{"formula": "Si(100)-(2×1):H with one H on each dimer atom", "case": "etch step Cl2(g) → Cl (held as an anion, near the surface but with no covalent bond to it) + Cl (on its neighbour Si), with the surface's Si-Si parted (the first reaction of Cl2 near the Si-Si back bond of (*Si)2(*SiH)SiCl), 1.18 nm^2 surface supercell", "xc": "transition-state theory on rev-vdW-DF2//r2SCAN+rVV10", "remark": "r2SCAN+rVV10 missed its lab check on barriers; a lower path may exist; a structure isn't fully relaxed; another bond may react more easily", "log10 of the gas-surface reaction rate per open site in s⁻¹ at 1 Torr and 25 °C, gas phase as the initial state": -0.7, "log10 of the gas-surface reaction rate per open site in s⁻¹ at 1 Torr and 250 °C, gas phase as the initial state": 0.7, "log10 of the gas-surface reaction rate per open site in s⁻¹ at 1 Torr and 600 °C, gas phase as the initial state": 1.7, "log10 of the rate constant (s⁻¹) from the adsorbed state at 25 °C": 4.8, "log10 of the rate constant (s⁻¹) from the adsorbed state at 250 °C": 7.9, "log10 of the rate constant (s⁻¹) from the adsorbed state at 600 °C": 9.6}